Computed values

Q: What does HSE06 hybrid DFT give for an O vacancy near the interface of SiO<sub>2</sub> on Si<sub>0.75</sub>Ge<sub>0.25</sub>(001) strained to Si (d = 0.7 Å from interface 2 into a-SiO<sub>2</sub>, local coordination 2 × Si) (remark: one site in one model; shallow levels aren't counted)?
A: The charge state stable throughout the band gap of Si<sub>0.75</sub>Ge<sub>0.25</sub> is 0.00 e.